CaZnMn(AsO4)2(OH)·H2O (P1)
functional: r2SCAN+U
electron mass (along c): 15 m_e

C15H14BrNO4 (P1)
functional: r2SCAN+rVV10
electron mass (at 18° from b): 4.2 m_e
electron mass (at 13° from [101]): 6.3 m_e
electron mass (at 16° from [11−1]): 12 m_e

Ho2ZrS5 (holmium zirconium sulfide) (Pnma)
functional: DFT (r2SCAN)
electron mass (along b): 0.50 m_e
electron mass (along c): 1.1 m_e
electron mass (along a): 1.6 m_e

PtCrTaO6 (platinum chromium tantalum oxide) (P42nm)
functional: r2SCAN+U
electron mass (in the ab plane): 0.88 m_e
electron mass (along c): 1.1 m_e

MgInCrO4 (P4122)
functional: r2SCAN+U
electron mass (in the ab plane): 0.41 m_e
electron mass (along c): 0.40 m_e

Cs2Te2 (cesium telluride) (Pbam)
functional: r2SCAN+rVV10
electron mass (along a): 0.96 m_e
electron mass (along b): 1.5 m_e
electron mass (along c): 1.9 m_e

BaCoP2O7 (P21/c)
functional: r2SCAN+U
electron mass (along a): 40 m_e

K6AgBr5 (C2/m)
functional: r2SCAN+rVV10
electron mass (at 19° from the normal to the ab plane): 1.0 m_e
electron mass (at 19° from a): 1.4 m_e
electron mass (along b): 1.7 m_e

AgAuCr2Se4 (silver gold chromium selenide) (P-6m2)
functional: DFT (r2SCAN)
electron mass (in the ab plane): 0.60 m_e
electron mass (along c): 1.4 m_e

C14H12N2O4S (P21)
functional: r2SCAN+rVV10
electron mass (along b): 2.9 m_e

Li3ScI6 (C2)
functional: r2SCAN+rVV10
electron mass (at 8° from a): 2.8 m_e
electron mass (along b): 3.9 m_e
electron mass (at 8° from the normal to the ab plane): 4.1 m_e

SrAl2Se2S2 (Cccm)
functional: r2SCAN+rVV10
electron mass (along b): 0.46 m_e
electron mass (along a): 0.51 m_e
electron mass (along c): 1.6 m_e